First-principles data

At the r²SCAN level, delta-UGd6O12 shows a mean net atomic charge of Gd from Bader analysis of 2.15 e, a mean net atomic charge of U from Bader analysis of 2.96 e and a mean net atomic charge of O from Bader analysis of -1.32 e.

At the r²SCAN+rVV10 level, Au2Ba2SbAs (space group No. 187) shows a mean net atomic charge of Ba from Bader analysis of 1.36 e, a mean net atomic charge of Au from Bader analysis of -0.73 e, a mean net atomic charge of Sb from Bader analysis of -0.49 e and a mean net atomic charge of As from Bader analysis of -0.78 e.

According to r²SCAN, CuCaAs2 (space group No. 62) has a mean net atomic charge of Ca from Bader analysis of 1.42 e, a mean net atomic charge of Cu from Bader analysis of 0.14 e and a mean net atomic charge of As from Bader analysis of -0.78 e.

According to r²SCAN+rVV10, TlInPaBr6 (space group P-31c) has a mean net atomic charge of Tl from Bader analysis of 0.73 e, a mean net atomic charge of In from Bader analysis of 0.76 e, a mean net atomic charge of Pa from Bader analysis of 2.31 e and a mean net atomic charge of Br from Bader analysis of -0.63 e.

According to r²SCAN+rVV10, Y6SiAs2Te3 (space group C2/m) has a mean net atomic charge of Y from Bader analysis of 1.73 e, a mean net atomic charge of Si from Bader analysis of -2.20 e, a mean net atomic charge of As from Bader analysis of -1.96 e and a mean net atomic charge of Te from Bader analysis of -1.43 e.

According to r²SCAN, RbAgN2O6 (space group No. 14) has a mean net atomic charge of Rb from Bader analysis of 0.91 e, a mean net atomic charge of Ag from Bader analysis of 0.78 e, a mean net atomic charge of N from Bader analysis of 0.89 e and a mean net atomic charge of O from Bader analysis of -0.58 e.

At the r²SCAN+rVV10 level, SrY2S4 (space group Cmcm) shows a mean net atomic charge of Sr from Bader analysis of 1.55 e, a mean net atomic charge of Y from Bader analysis of 2.03 e and a mean net atomic charge of S from Bader analysis of -1.40 e.

At the r²SCAN+rVV10 level, C12H12BN8O4PbRe (space group No. 2) shows a mean net atomic charge of Pb from Bader analysis of 1.40 e, a mean net atomic charge of Re from Bader analysis of 2.90 e, a mean net atomic charge of B from Bader analysis of 2.32 e, a mean net atomic charge of C from Bader analysis of 0.61 e, a mean net atomic charge of O from Bader analysis of -0.95 e and a mean net atomic charge of N from Bader analysis of -1.44 e.

At the r²SCAN level, In2Ag5F12 (space group No. 12) shows a mean net atomic charge of Ag from Bader analysis of 0.88 e, a mean net atomic charge of In from Bader analysis of 2.21 e and a mean net atomic charge of F from Bader analysis of -0.74 e.

According to r²SCAN, AgCu3Y4 (space group No. 47) has a mean net atomic charge of Y from Bader analysis of 1.53 e, a mean net atomic charge of Cu from Bader analysis of -1.52 e and a mean net atomic charge of Ag from Bader analysis of -1.57 e.

At the r²SCAN level, Ir5CoHf6 (space group No. 10) shows a mean net atomic charge of Hf from Bader analysis of 1.69 e, a mean net atomic charge of Co from Bader analysis of -0.69 e and a mean net atomic charge of Ir from Bader analysis of -1.90 e.

At the r²SCAN level, Eu2Si (space group No. 62) shows a mean net atomic charge of Eu from Bader analysis of 1.09 e and a mean net atomic charge of Si from Bader analysis of -2.19 e.

According to r²SCAN+U+rVV10, MoTlHBr6 (space group No. 5) has a mean net atomic charge of Tl from Bader analysis of 0.85 e, a mean net atomic charge of Mo from Bader analysis of 1.55 e, a mean net atomic charge of H from Bader analysis of 0.29 e and a mean net atomic charge of Br from Bader analysis of -0.45 e.

At the r²SCAN level, Sc4SiPSe2 (space group P2/m) shows a mean net atomic charge of Sc from Bader analysis of 1.65 e, a mean net atomic charge of Si from Bader analysis of -1.90 e, a mean net atomic charge of P from Bader analysis of -1.86 e and a mean net atomic charge of Se from Bader analysis of -1.41 e.

At the r²SCAN level, AuNb7 (space group No. 123) shows a mean net atomic charge of Nb from Bader analysis of 0.21 e and a mean net atomic charge of Au from Bader analysis of -1.50 e.

At the r²SCAN level, ZnPd9Mg2 (space group No. 123) shows a mean net atomic charge of Mg from Bader analysis of 1.62 e, a mean net atomic charge of Pd from Bader analysis of -0.43 e and a mean net atomic charge of Zn from Bader analysis of 0.58 e.